DFT results

Crystal & System & Functional & Remark & Result \\
\hline
amorphous silicon oxycarbide with 9% C and no H (modelled as Si42C10O64) & reaction Si-O + H2 → Si-H + H-O of one molecule with one Si-O bond, at the bond with the lowest transition state found & r2SCAN+rVV10 & barely checked against measurements; the glass is a bond-switching model; probably about 0.2 eV too low, to judge by coupled cluster on molecules & barrier to reaction from the molecule's energetically most favourable state beside the bond 1.57 eV \\
Ge(001)-(2×1)-H surface & reaction GaCl3(g) + H* → GaCl2* + HCl(g) (exchange with a surface group; the two bonds swap partners) at a surface Ge atom, surface supercell of 2.56 nm² & HSE06-D3(BJ)//r2SCAN+rVV10 & not checked against measurements; a lower path may exist & energy barrier measured from the adsorbed state 1.17 eV; ΔE‡ measured from the infinitely separated reactants 0.20 eV; reverse barrier from the adsorbed products 0.81 eV; overall reaction barrier, maximum energy rise from any state to a subsequent state, including product desorption 1.17 eV \\
Si(100)-(2×1), with one H on each dimer atom & reaction Mo(MeCp)(CO)2(NO) → Mo(CO)2(NO)* + MeCp* (opening one of the surface's Si-Si bonds; Mo(MeCp)(CO)2(NO) = dicarbonyl(methylcyclopentadienyl)(nitrosyl)molybdenum), 1.18 nm² cell & ωB97M-V//r2SCAN+rVV10 & r2SCAN+rVV10 missed its lab check on barriers; a lower path may exist & reaction barrier from the adsorbed state 3.13 eV; transition-state level, with the zero of energy at the separated reactants 2.42 eV \\
otherwise clean (10-10)-oriented AlN surface & reaction C2H5* + H* → C2H6(g) (recombinative desorption) at two bonded surface atoms (Al-C2H5 and N-H), surface supercell of 1.23 nm² & r2SCAN+rVV10 & this method missed its lab check on barriers & ΔE‡ 1.85 eV; reverse barrier from the adsorbed products 0.75 eV \\
methylated amorphous SiO2 (a model of SiOCH), with 2.8 Si-CH3 and 1.4 OH per nm² & reaction O-H* + BuCCH → O-(BuCCH·H)* (BuCCH = 1-hexyne), 1.45 nm² cell & ωB97M-V//r2SCAN+rVV10 & r2SCAN+rVV10 missed its lab check on barriers; one patch of a glass that a learned potential made; the slab may have a lower form & reaction barrier from the adsorbed state 2.28 eV; transition-state level, with the zero of energy at the separated reactants 1.46 eV \\
clean W(110) surface & reaction pyrrole → C4H4N* + H* (by C-H scission), supercell area of 1.13 nm² & RPBE//r2SCAN+rVV10 & r2SCAN+rVV10 missed its lab check on barriers & reaction barrier from the adsorbed state 0.92 eV; transition-state level, with the zero of energy at the separated reactants -0.09 eV \\
NiAl(110) with 1.1 Cl per nm² on its terrace & etch step *Al + *Cl → AlCl(g) (the Al is an adatom, and takes Cl from the terrace), 0.92 nm² cell & RPBE//r2SCAN+rVV10 & not checked against measurements; a higher saddle may lie on the way & kinetic barrier -0.02 eV; reverse barrier from the adsorbed products 1.50 eV; overall activation energy with desorption included, taken as the largest climb from any state to a later one 1.97 eV \\
a-TiO2 (4.1 OH/nm²) & reaction O-H* + HfCpCl3 → O-HfCl3* + CpH (HfCpCl3 = trichloro(cyclopentadienyl)hafnium), supercell area of 1.46 nm² & optB88-vdW//r2SCAN+rVV10 & r2SCAN+rVV10 missed its lab check on barriers; one patch of a glass that a learned potential made & reaction barrier from the adsorbed state 0.99 eV; transition-state level, with the zero of energy at the separated reactants -0.71 eV \\
clean Si(001)-(2×1) with a single subsurface Sb dopant atom just under the site & reaction AsH3(g) → AsH2* + H* (dissociative adsorption) at the two atoms of one dimer (bare Si and bare Si), surface supercell of 2.36 nm² & HSE06-D3(BJ)//r2SCAN+rVV10 & r2SCAN+rVV10 missed its lab check on barriers; its electronic state is in doubt & energy barrier measured from the adsorbed state 0.79 eV; ΔE‡ measured from the infinitely separated reactants -0.41 eV; reverse activation energy 1.91 eV \\
Al2SiO5 (amorphous) & reaction Al-O + H2O → Al-OH + H-O of one molecule with one Al-O bond, for a single typical 1.87 Å bond, target Al 5-fold coordinated by O, leaving O 4-fold by Al at 84°, 123° and 138° to the bond & r2SCAN on r2SCAN+rVV10 geometries & barely checked against measurements; a learned potential made the glass; other bonds change too; probably about 0.2 eV too low, to judge by coupled cluster on molecules; the search is unsure in glasses with a metal; the highest of 2 saddles; includes the molecule's move from another atom, where it may react more easily & barrier to reaction from the molecule's energetically most favourable state beside the bond 2.19 eV \\
clean Mo(110) surface & reaction C6H13* + H2 → C6H14 + H* at a full inhibitor layer of hexanethiol (bound by HexSH → C6H13* + S* + ½ H2; 2.6 per nm²), supercell area of 1.54 nm² & r2SCAN+rVV10 & this method missed its lab check on layers' densities and losses & reaction barrier from the adsorbed state 0.17 eV; transition-state level, with the zero of energy at the separated reactants 0.11 eV; highest barrier measured from an on-path minimum 1.15 eV; reaction energy to the adsorbed products, relative to the separated reactants -0.81 eV; ΔEr for non-interacting reactants going to non-interacting products -0.15 eV; energy of desorption of the volatile product 0.66 eV \\
hydroxylated m-ZrO2(-111), bridging OH coverage 4.5 nm⁻² & reaction O-H* + MoOF4 → O-MoF4(OH)*, supercell area of 1.33 nm² & HSE06-D3(BJ)//r2SCAN+rVV10 & r2SCAN+rVV10 missed its lab check on barriers; includes a rearrangement of the surface; other bonds change too & reaction barrier from the adsorbed state 1.73 eV \\
bare (001) face of TiSi2 in the C54 structure (Strukturbericht notation) & reaction EtOH → OEt* + H* (by O-H scission; EtOH = ethanol), supercell area of 1.57 nm² & rev-vdW-DF2//r2SCAN+rVV10 & r2SCAN+rVV10 missed its lab check on barriers; the slab has a lower form & reaction barrier from the adsorbed state 0.48 eV; transition-state level, with the zero of energy at the separated reactants -0.67 eV \\
clean InN(10-10) & reaction Ga (adatom) + In (top layer) → Ga (top layer) + In (adatom) (an adatom's exchange into the top layer), 1.61 nm² cell & r2SCAN+rVV10 & not checked against measurements & ΔE‡ 1.03 eV; reverse activation energy 2.05 eV \\
amorphous carbon-doped silicon oxide (SiCOH) with a methyl/Si molar ratio of one third (represented by Si30C10O55H30) & reaction Si-O + NH3 → Si-NH2 + H-O of one molecule with one Si-O bond, for the bond that gave the lowest TS in the search & rev-vdW-DF2 on r2SCAN+rVV10 geometries & barely checked against measurements; the glass is a bond-switching model; probably about 0.2 eV too low, to judge by coupled cluster on molecules & barrier to reaction from the molecule's energetically most favourable state beside the bond 0.96 eV \\
a-Si:H with 10 at.% H (H12Si108 model) & reaction Si-Si + HF → Si-F + H-Si of one molecule with one Si-Si bond, at one 2.43 Å bond picked for a low product, with the attacked Si bonded to 4 Si, and the leaving Si to 4 Si at angles of 62°, 91° and 119° to the bond & rev-vdW-DF2 on r2SCAN+rVV10 geometries & barely checked against measurements; a learned potential made the glass; other bonds change too; probably about 0.2 eV too low, to judge by coupled cluster on molecules; the highest of 2 saddles & barrier to reaction from the molecule's energetically most favourable state beside the bond 0.19 eV \\
a-Si3N4 surface bearing 4.3 NH2 groups and 4.3 NH groups per nm² & reaction NH2* + AcOH → OAc* + NH3 (AcOH = acetic acid), supercell area of 1.16 nm² & HSE06-D3(BJ)//r2SCAN+rVV10 & r2SCAN+rVV10 missed its lab check on barriers; an unconfirmed saddle; its edge-sharing tetrahedra may be unusually reactive; one patch of a glass that a learned potential made; the slab has a lower form & reaction barrier from the adsorbed state 0.86 eV; transition-state level, with the zero of energy at the separated reactants -0.19 eV \\
clean Si(001)-(2×1) with a single subsurface Ge dopant atom just under the site & reaction BH3(g) → BH2* + H* (dissociative adsorption) at the two atoms of one dimer (bare Si and bare Si), surface supercell of 2.36 nm² & RPBE//r2SCAN+rVV10 & r2SCAN+rVV10 missed its lab check on barriers & energy barrier measured from the adsorbed state 0.07 eV; ΔE‡ measured from the infinitely separated reactants -1.56 eV; reverse activation energy 0.05 eV \\
clean TiN (100) facet & reaction MoCl5 → MoCl5* (between the inhibitors) at a full inhibitor layer of benzotriazole (bound by benzotriazole → C6H4N3* + ½ H2; 5.0 per nm²), less one molecule per cell,, supercell area of 1.78 nm² & optB88-vdW//r2SCAN+rVV10 & not checked against measurements; its electronic state is in doubt; the adsorbed precursor is ionized, so this holds only at about one per cell; the top may be a constrained point on the way into the layer & reaction barrier from the adsorbed state 1.50 eV \\
H-covered (0001) surface of the 4H polytype of SiC, with bilayer steps & reaction SiH4(g) + H* → SiH3* + H2(g) (exchange with a surface group; the molecule's Si atom gives one of its own H atoms to the leaving group, and takes the surface's) at a surface C atom at a step's edge, surface supercell of 2.62 nm² & ωB97M-V//r2SCAN+rVV10 & not checked against measurements; a higher saddle may lie on the way; the saddle covers only a later part of the step & energy barrier measured from the adsorbed state 3.51 eV; ΔE‡ measured from the infinitely separated reactants 3.25 eV; reverse barrier from the adsorbed products 2.96 eV; overall reaction barrier, maximum energy rise from any state to a subsequent state, including product desorption 3.51 eV \\
bare (001) surface of monoclinic WO3 & ligand transfer O* + SOCl2 → O-SOCl* + Cl*, which hands Cl to a top W atom (originally bonded to 5 O), cell area 1.08 nm² & HSE06-D3(BJ)//r2SCAN+rVV10 & not checked against measurements & energy barrier from the adsorbed state 1.16 eV; relative energy of the transition state, with the separated reactants as zero 0.26 eV; overall barrier (largest rise from any state to a later one) 1.16 eV \\
clean Pt(111) surface & reaction Si(nPr)(OMe)3 → Si(nPr)(OMe)2* + OMe* (Si(nPr)(OMe)3 = trimethoxy(propyl)silane), supercell area of 1.07 nm² & RPBE//r2SCAN+rVV10 & r2SCAN+rVV10 missed its lab check on barriers; its electronic state is in doubt & reaction barrier from the adsorbed state 1.27 eV; transition-state level, with the zero of energy at the separated reactants 2.16 eV \\
clean GaN(000-1)-2×2 with Ga adatoms & reaction C3H8(g) → CH(CH3)2* + H* (dissociative adsorption; CH(CH3)2 goes to the Ga adatom and H to the N rest atom) at an adatom and the nearest rest atom (bare Ga and bare N), 1.05 nm² cell & RPBE//r2SCAN+rVV10 & r2SCAN+rVV10 missed its lab check on barriers & energy barrier measured from the adsorbed state 1.29 eV; ΔE‡ measured from the infinitely separated reactants 1.48 eV; reverse activation energy 3.42 eV; overall energy barrier (largest rise from any state to a later one) 1.48 eV \\
amorphous Al3O3N & reaction Al-N + H2O → Al-OH + H-N of one molecule with one Al-N bond, at the bond with the lowest transition state found & rev-vdW-DF2 on r2SCAN+rVV10 geometries & barely checked against measurements; a learned potential made the glass; probably about 0.2 eV too low, to judge by coupled cluster on molecules; the search is unsure in glasses with a metal; the molecule may have easier ways to react & barrier to reaction from the molecule's energetically most favourable state beside the bond 0.48 eV \\